First-principles data

Task: estimate the HSE06 result for the Os_Al defect in corundum (alumina) (charge 0, spin 1/2, about C3 symmetry, nucleus: O with 4 Al at 1.84 to 1.99 Å, 4.39 Å from the atom with the most spin, mean of 3 alike).
Answer: principal component of A(¹⁷O) with the smallest absolute value -1.08 MHz, ¹⁷O principal hyperfine coupling constant (middle by magnitude) -1.09 MHz, ¹⁷O HFC principal value A_ii (greatest in magnitude) -2.13 MHz and core-polarization contribution to the ¹⁷O isotropic hyperfine coupling constant 0.16 MHz